r2SCAN+rVV10 predicts that I adsorbed on clean Nb(110), coverage 4.3 nm⁻² (0.92 nm² slab cell) (remark: from a provisional projection) has a mean ICOHP of the intact back bonds to Nb before the modification (surface Nb bonded to 1 I of the added atoms) of -2.13 eV and a mean ICOHP of the intact back bonds to Nb after the modification (surface Nb bonded to 1 I of the added atoms) of -2.12 eV.